Computed values

Task: estimate the BLYP result for Ca2Sn4BiSb3 (Pm) (P = 8 GPa) (remark: doubtful).
Answer: density of electronic states g(E) within roughly 0.2 eV on either side of the Fermi level 0.357 states/eV per atom

Q: What does DFT-PBEsol give for RuPd3Ge4 (Pm) (+2% isotropic strain within the (001) plane)?
A: The density of electronic states g(E) within roughly 0.2 eV on either side of the Fermi level is 0.390 states/eV per atom, the E(ε) − E(0) is 7.922 meV atom⁻¹ and the ⟨σ∥⟩ (tension positive) is 4.046 GPa.